Simulation summary

| formula | space group | system | experiment | method | remark | result |
|---|---|---|---|---|---|---|
| Sr4SbP2 | I-42d | Ge substituting for Sb, 1 in 4 | - | MS1 | - | electronic DOS in a window of about ±0.4 eV centered on the Fermi energy 0.675 states/eV per atom |
| As1 Os1 Zr1 (10-10) surface | P-62m, hexagonal | 17.0 Å film | bulk As1 Os1 Zr1 (C22 (Fe2P type), P-62m): band gap = 0 eV (a metal, no gap) | DFT (PBEsol) | - | computed bandgap 0.0 eV |
| Ag3 Al6 Zn2 | R-3m, rhombohedral | Ga dopant on an Al site (next to 9 Al and 3 Zn), 1 in 24 | - | BEEF-vdW | - | electronic DOS in a window of about ±0.4 eV centered on the Fermi energy 0.330 states/eV per atom |
| Rh3 Sn4 | P-1, triclinic | - | - | SevenNet-0 (machine-learned potential) | - | V/N 20 Å^3/atom |
| cubic Laves phase TaCr2 | - | Sc dopant on a Ta site, 1 in 8 | - | DFT (PBEsol) | - | electronic DOS in a window of about ±0.4 eV centered on the Fermi energy 0.884 states/eV per atom |
| La2AlSi | Pmc21 | As substituting for Si, 1 in 8 | - | DFT-LDA | doubtful: it includes the strain energy of another functional's geometry | ΔE_sub -1.2 eV |
| Ba1 Nb4 O6 | P4/mmm, tetragonal | Pb dopant on a Nb site (5-fold site), 6.25% Pb | - | DFT (PBEsol) | - | electronic DOS in a window of about ±0.4 eV centered on the Fermi energy 0.245 states/eV per atom |
| wurtzite MgTe | - | Re dopant on a Mg site, 1 in 24 | - | WC | doubtful: it includes the strain energy of another functional's geometry | ΔE_sub 6.4 eV |
| Ca1 Ir2 Ti2 (100) surface | I4/mmm, tetragonal | 6.3 Å film | - | hybrid DFT (HSE06) | - | work function Φ 3.8 eV |
| Cr5 V1 (010) surface | Cmmm, orthorhombic | 6.0 Å film | - | DFT (PBEsol) | - | electronic DOS in a window of about ±0.2 eV centered on the Fermi energy 1.239 states/eV per atom |
| Pb5S2Se3 | Immm | (001) surface, 10.6 Å film | - | HSEsol | doubtful: it includes the strain energy of another functional's geometry | surface energy σ 0.6 J m-2 |
| C2 Mo1 U1 (001) surface | Pnma, orthorhombic | 5.5 Å film | - | LDA (VWN) | - | computed bandgap 0.0 eV |
| Co3 Ir1 Ni2 (11-20) surface | P3m1, trigonal | 6.4 Å film | - | hybrid DFT (HSE06) | doubtful: the run may have ended in a false, metastable or unconverged electronic or spin state | maximum local spin moment 2.203 Bohr magnetons |
| As2 Cs5 Cu1 (10-10) surface | R-3m, rhombohedral | 8.8 Å film | - | BEEF-vdW | - | work function Φ 2.0 eV |
| Ti6IrBi | Pm-3 | - | - | DFT (r2SCAN) | - | electronic DOS in a window of about ±0.4 eV centered on the Fermi energy 1.041 states/eV per atom |
| Fe1 In3 Pt12 | P4/mmm, tetragonal | neutral Pt-site vacancy (site 3 of 5), 32-atom cell, from the pure elements | - | PET-OMat-S (machine-learned potential) | - | E_form 1.0 eV |
| Hf6 Ni1 Se2 (10-10) surface | P-62m, hexagonal | 12.7 Å film | - | PET-OMat-S (machine-learned potential) | - | surface energy σ 1.0 J m-2 |
| Al2 As5 B1 In2 (11-20) surface | R3m, rhombohedral | 4.0 Å film | - | HISS | - | ionization potential (IP) 5.9 eV |
| C3 Cr1 Ta1 Zr1 | Imm2, orthorhombic | - | - | HSEsol | - | computed bandgap 0.0 eV |
| Al1 Cd3 In1 O6 | R3m, rhombohedral | neutral interstitial H, 33-atom cell, from the pure elements | - | r²SCAN-L | doubtful: it includes the strain energy of another functional's geometry | E_form -0.1 eV |
| Zr3ZnN | Cmcm | neutral Zr vacancy (14-fold site), 30-atom cell | - | DFT-LDA | - | electronic DOS in a window of about ±0.4 eV centered on the Fermi energy 0.724 states/eV per atom |
| Ge1 Ni1 Sn2 Sr1 | I4mm, tetragonal | neutral Ni antisite on the Ge site, 25-atom cell | - | DFT (PBEsol) | - | electronic DOS in a window of about ±0.4 eV centered on the Fermi energy 0.430 states/eV per atom |
| Ge1 Na1 P1 | P63mc, hexagonal | neutral P-site vacancy, 24-atom cell, from the pure elements | - | PET-OMat-S (machine-learned potential) | - | E_form 1.4 eV |
| NaGaAs | C2/m | - | - | PET-OMAD-S (machine-learned potential) | - | V/N 23 Å^3/atom |